Simulation summary

With HSE06-D3(BJ)//r2SCAN+rVV10 with a CCSD(T) cluster correction, we obtain for the etch step (*Si)3Si• + BCl3(g) → (*Si)3SiCl + BCl2(g) (the dangling bond taking Cl from BCl3) on Si(111) with one F on each top Si atom (periodic surface cell, 1.15 nm² in area) (remark: this method missed its lab check on barriers; semilocal DFT tends to lower or remove radicals' barriers) an activation barrier relative to the adsorbed state of 1.28 eV, an apparent activation barrier relative to the separated reactants of 0.97 eV, an activation energy of the reverse reaction, measured from the adsorbed products of 0.25 eV and an effective barrier including desorption, defined as the largest rise from any state to a later state of 1.28 eV.